Simulation summary

With HSE06 hybrid DFT, we obtain for lanthanum replacing hafnium next to zirconium replacing hafnium in m-HfO2 (charge 0, spin 1/2, about C1 symmetry, nucleus: O with 1 O at 2.09 Å and 4 Hf at 2.19 to 2.46 Å, 2.09 Å from the atom with the most spin) an isotropic ¹⁷O hyperfine coupling a of -75.9 MHz, an axial ¹⁷O hyperfine coupling b (A∥ = a + 2b) of -73.3 MHz, a quadrupole coupling eQVzz/h of ¹⁷O of -7.10 MHz, a field-gradient asymmetry η of 0.06, a net spin on the atom (in its Voronoi cell) of 0.450 electrons and a net s spin on the atom (in its PAW sphere) of 0.012 electrons.